Calculated properties

Sn4NiIr (#166) / HSE12s / theoretical band gap 0.00 eV
NiRuY4 (#97) / HSE03 / theoretical band gap 0.00 eV
AlZr2Ti (#139), lattice parameters set to ScZr2Al values / DFT (r2SCAN) / theoretical band gap 0.00 eV
InTlCuAgS4 (#82) / B3LYP / theoretical band gap 0.77 eV
Zn2SSe (P-4m2), at 3 GPa / DFT (LDA) / theoretical band gap 1.74 eV
Cu2ZnSiS4 (Pmn21) / RS-DDH / theoretical band gap 2.67 eV; vs expt.: band gap 3.04 eV (orthorhombic, wurtzite-derived)
Sn7Ge (#121) / vdW-DF3-opt2 / theoretical band gap 0.00 eV
Fe4As3PTe4 (P1) / DFT (r2SCAN) / theoretical band gap 0.96 eV
LaCaNaF6 (#143), (0001) in-plane biaxial strain of -3% / DD-RSH-CAM / theoretical band gap 13.64 eV
Al2La2Se (#12) / hybrid DFT (HSE06) / theoretical band gap 0.00 eV
ZrSrF6 (#67) / hybrid DFT (HSE06) / theoretical band gap 8.74 eV
Ni2GeO6 (C2/m) / M06 / theoretical band gap 3.48 eV
RbKMg2Sb2 (P4mm) / DFT (LDA) / theoretical band gap 1.03 eV
TiRb2Cl4Br2 (#139), (001) in-plane biaxial strain of +1.6% / hybrid DFT (HSE06) / theoretical band gap 3.09 eV
Zr3HfGe2N2 (#156), lattice parameters set to HfZr3Sn2N2 values / vdW-DF-cx / theoretical band gap 0.00 eV
WScBaNaO6 (#216) / DFT (r2SCAN) / theoretical band gap 2.74 eV